Computed values

Calculations on an unsupported 4-cation-layer Hf0.5Zr0.5O2 (110) slab cleaved from the centrosymmetric orthorhombic Pbcn phase (indexed on a 5.0 × 5.7 × 5.2 Å cell, Hf and Zr in alternate planes, with 3 H2O taken up on each face per 39 Å² cell) with r²SCAN on r²SCAN+rVV10 geometries (remark: not checked against measurements; it may have no barrier to the lower form; only metastable) yield an energy relative to the bulk monoclinic (P21/c) phase and free H2O at 0 K of 15.0 meV per cation.